Calculated properties

[HSE06 + spin-orbit coupling] ZnAlPSe [No. 160], electrons as charge carriers: peak thermoelectric power factor per relaxation time at 600 K for a thermopower magnitude of 100 μV/K or more = 26 ×10¹⁰ W/(m K² s)